First-principles data

## Sc$_3$SeTe$_2$ (Immm)
r²SCAN results
formation energy from the elements: -1.46 eV atom⁻¹

## CsNa$_2$I$_3$ (P$\bar{3}$m1)
HSE results
formation energy from the elements: -1.54 eV atom⁻¹

## Ti$_2$TaW$_2$N$_5$ (P3m1)
r2SCAN+SOC results
remark: doubtful: it includes the strain energy of another functional's geometry
formation energy from the elements: -1.05 eV atom⁻¹

## CaCu4In (F-43m)
r²SCAN results
formation energy from the elements: -0.19 eV atom⁻¹

## La$_2$Ir$_2$Ni (Immm)
TM results
remark: doubtful: it includes the strain energy of another functional's geometry
formation energy from the elements: -0.46 eV atom⁻¹

## BaSbAs (P21/m)
DFT-LDA results
remark: doubtful: it includes the strain energy of another functional's geometry
formation energy from the elements: -0.81 eV atom⁻¹

## Zr2GaSi2 (C2/c)
GGA-PBEsol results
formation energy from the elements: -0.77 eV atom⁻¹

## Ir2Si3 (P63/mmc)
r²SCAN results
formation energy from the elements: -0.57 eV atom⁻¹